Calculated properties

Within r²SCAN, GaPd4MgSc2 (space group P4/mmm, no. 123) is found to have a shear elastic modulus of 34.4 GPa, a Young's modulus of 94.6 GPa, a Poisson's ratio ν of 0.37, a density ρ of 7.73 g/cc, a bulk modulus of 125 GPa and a universal elastic anisotropy (A_U) of 1.3.

Within r2SCAN+rVV10, VAuBaTe3 (space group P21/m, no. 11) is found to have a DOS at the Fermi level (SOC included) of 0.38 per eV per atom.

AlPt2Y (space group Pnma, no. 62) was studied in r²SCAN, where its atomic volume equals 18.2 Å3/atom.

Y4N3 (space group R-3m, no. 166) was studied in r2SCAN+rVV10, where its single-crystal elastic constant C11 equals 258 GPa, its single-crystal elastic constant C12 equals 67.8 GPa, its single-crystal elastic constant C13 equals 48.3 GPa, its single-crystal elastic constant C33 equals 215 GPa, its single-crystal elastic constant C44 equals 36.8 GPa and its single-crystal elastic constant C14 equals 6.3 GPa.